According to DFT (r2SCAN), a Ga atom (neighbours O at 1.83, 1.85, 1.87 and 1.93 Å; nearest metal Zn at 3.19 Å; 2.29 Å from the defect) at interstitial H (charge 0; as H on metal; nearest metals Zn at 1.8 Å, Ga at 2.3 Å, Zn at 2.4 Å, Ga at 2.5 Å and Ga at 3.3 Å) in a-InGaZnO4 (cooling rate 270 K/ps) (remark: a learned potential made the glass; the structure isn't a minimum in HSE06; this method's Ga and In couplings were 30 to 70% too small in two measured radicals; the isotropic part lacks core polarization; this form is never the stable one in HSE06) has an isotropic ⁶⁹Ga hyperfine coupling of -58.6 MHz, a principal ⁶⁹Ga hyperfine value (smallest in size) of -56.8 MHz, a principal ⁶⁹Ga hyperfine value (middle in size) of -58.6 MHz and a principal ⁶⁹Ga hyperfine value (largest in size) of -60.3 MHz.
According to DFT (r2SCAN), a Ga atom (neighbours O at 1.83, 1.84, 1.86 and 1.88 Å; nearest metal Zn at 3.03 Å; 4.47 Å from the defect) at an O vacancy (charge +1; the missing O was bonded to 2 Ga and 1 Zn; nearest metals Ga at 1.6 Å, Zn at 2.0 Å, Ga at 2.5 Å, Zn at 2.9 Å and Ga at 3.1 Å) in a-GaZnO (Ga:Zn = 2:1) (remark: not checked against measurements; a learned potential made the glass; this method's Ga and In couplings were 30 to 70% too small in two measured radicals; the isotropic part lacks core polarization; this form is never the stable one in HSE06) has an isotropic ⁶⁹Ga hyperfine coupling of 95.0 MHz, a principal ⁶⁹Ga hyperfine value (smallest in size) of 92.0 MHz, a principal ⁶⁹Ga hyperfine value (middle in size) of 92.0 MHz and a principal ⁶⁹Ga hyperfine value (largest in size) of 101 MHz.
At the HSE06 on r2SCAN geometries level, a Ga atom (neighbours O at 1.81, 1.86, 1.87 and 1.89 Å; nearest metal Ga at 2.93 Å; 4.45 Å from the defect) at an O vacancy (charge +1; the missing O was bonded to 3 Ga; nearest metals Ga at 1.7 Å, Ga at 1.7 Å, Ga at 2.5 Å, Ga at 3.1 Å and Ga at 3.1 Å) in non-crystalline Ga2O3 (remark: not checked against measurements; a learned potential made the glass; this method's Ga and In couplings were 30 to 70% too small in two measured radicals; the isotropic part lacks core polarization; this form is never the stable one in HSE06) shows an isotropic ⁶⁹Ga hyperfine coupling of 45.1 MHz, a principal ⁶⁹Ga hyperfine value (smallest in size) of 43.7 MHz, a principal ⁶⁹Ga hyperfine value (middle in size) of 43.9 MHz and a principal ⁶⁹Ga hyperfine value (largest in size) of 47.6 MHz.
According to LAK on r2SCAN geometries, a Ga atom (neighbours O at 1.84, 1.84, 1.86 and 1.92 Å; nearest metal Ga at 3.03 Å; 3.19 Å from the defect) at an O vacancy (charge +1; the missing O was bonded to 2 Ga and 1 Zn; nearest metals Ga at 1.8 Å, Ga at 2.1 Å, Zn at 2.4 Å, Ga at 2.8 Å and Ga at 3.2 Å) in a-GaZnO (Ga:Zn = 5:1) (remark: not checked against measurements; a learned potential made the glass; the isotropic part lacks core polarization; this form is never the stable one in HSE06) has an isotropic ⁶⁹Ga hyperfine coupling of 78.2 MHz, a principal ⁶⁹Ga hyperfine value (smallest in size) of 77.5 MHz, a principal ⁶⁹Ga hyperfine value (middle in size) of 78.3 MHz and a principal ⁶⁹Ga hyperfine value (largest in size) of 78.8 MHz.